* near-interfacial H_i defect in an a-SiO2/a-InGaZnO4 stack, on the a-SiO2 side, 4.1 Å from interface 2, bonds: 1 O at charge +1, 1 Si at charge -1, Fermi level at the valence band maximum of a-InGaZnO4, chemical potential from H2 molecules: HISS (remark: one site in one model; not converged with the cell's size; not checked against measurements) formation energy, charge state -1 5.23 eV
* the gas-phase dissociative ionization e⁻ + GaF3 → GaF2⁺ + F + 2 e⁻: r2SCAN-D4//ωB97X-D3(BJ) (remark: not checked against measurements) thermodynamic threshold energy at 0 K 14.42 eV
* dissociation of adsorbed SiO into adsorbed O and Si on the Ni/Si-terminated NiSi(111) surface: optB88-vdW//rev-vdW-DF2 (remark: the same calculation in rev-vdW-DF2 missed its lab check) Ea from the adsorbed reactant 0.98 eV, apparent activation energy relative to the gas-phase reactant -1.95 eV
* 4H-carborundum, Cd at the Si position, hexagonal Si site, spin moment 1 μB in charge state -1 and 0 μB in charge state -2: HISS (remark: such values missed their lab check) luminescence band width at 0 K for capture of an electron by the defect with charge -1 0.41 eV, spectral width of the emission at T = 0 K (h⁺ capture, initial q = -2) 0.37 eV
* zinc blende GaN with Nd on 4.17% of the cation sites, stress-free, one quasi-random Ga46Nd2N48 cell: r²SCAN (remark: not checked against measurements) a-axis lattice constant 4.539 Å
* La3Ta2N6 in No. 139, after r2SCAN structural relaxation: r2SCAN + Boltzmann transport with a constant mean free path (remark: not checked against measurements) three-axis-averaged transverse orbital Δρ/ρ(0) at Bℓ = 100 T nm (ℓ the mean free path) 1.3 %, three-axis-averaged transverse orbital Δρ/ρ(0) at Bℓ = 1000 T nm (ℓ the mean free path) 46 %, longitudinal orbital magnetoresistance Δρ/ρ at Bℓ = 100 T nm, averaged over three axes 0.33 %, longitudinal orbital magnetoresistance Δρ/ρ at Bℓ = 1000 T nm, averaged over three axes 5.2 %
* caesium (Cs) in No. 225, after r2SCAN structural relaxation: PBEsol + Boltzmann transport with a constant mean free path (remark: the same calculation in r2SCAN missed its lab check) apparent carrier concentration from the magnitude of the mean Hall coefficient at 295 K 1.01 ×10²² cm⁻³, Hall mobility per nanometre of carrier mean free path (T = 295 K) 1.94 cm²/(V s)
* RuAl(110) (clean surface), surface Al atom (bonded to 6 Ru and 3 Al, and to O of the adsorbate; 0.1 Å above the adsorbate-free surface's top heavy atom) beside intact adsorbed SO2, surface concentration Γ = 1.00 nm⁻²: r2SCAN on r2SCAN+rVV10 geometries Bader atomic charge q(Al) in the electronic ground state 2.04 e, Bader charge of Al with the core hole (hole charge included) 0.88 e
* gaseous Bi(OH), name: hydroxobismuth: r2SCAN-D4//ωB97X-D3(BJ) (remark: the singlet is spin-contaminated, so the true gap is probably about twice this) electronic energy of the singlet state with respect to the triplet state 0.28 eV
* gas-phase ion-pair formation e⁻ + GeMe2(OMe) → GeMe(OMe)⁺ + CH3⁻ + e⁻: r2SCAN-D4//ωB97X-D3(BJ) (remark: not checked against measurements) thermodynamic threshold energy at 0 K 9.72 eV
* amorphous Ta2O5 film surface with an areal OH density of 4.7/nm², reaction OH* + EtOH → OEt* + H2O (EtOH = ethanol), lateral cell area 1.27 nm², under 10 Pa of gas: transition-state theory on ωB97M-V//r2SCAN+rVV10 (remark: not checked against measurements; one patch of a glass that a learned potential made; the slab has a lower form) activation energy from the local Arrhenius slope for gaseous product desorption at 250 °C 0.52 eV, lg(k_des/s⁻¹) for gaseous product desorption, T = 250 °C 10.7
* amorphous In-Ga-O with In:Ga = 1:5, O atom (neighbours Ga at 1.85 Å (which has 4 O), Ga at 1.94 Å (6 O), Ga at 1.96 Å (5 O); 3.19 Å from the defect) at an O vacancy holding one H (charge +1; as H on metal; the missing O was bonded to 1 In and 3 Ga; nearest metals Ga at 2.0 Å, In at 2.3 Å, Ga at 2.4 Å, Ga at 2.9 Å and In at 3.6 Å): HSE06 on r2SCAN geometries (remark: such values missed their lab check; a learned potential made the glass; the sign means little, as η is near 1) C_Q(¹⁷O) 4.47 MHz, electric field gradient asymmetry parameter 0.94